First-principles data

Formula & Case & Functional & Remark & ¹⁷O quadrupolar coupling constant C_Q [MHz] \\
\hline
amorphous InGaZnO4 & O atom (bonded to 2 In and 2 Ga; 3.36 Å from the defect) at an O vacancy (charge 0; the missing O was bonded to 3 In and 1 Zn; nearest metals Zn at 1.6 Å, In at 2.0 Å, In at 2.3 Å, In at 2.5 Å and Zn at 3.0 Å) & HSE06 on r2SCAN geometries & such values missed their lab check; a learned potential made the glass & 2.81 \\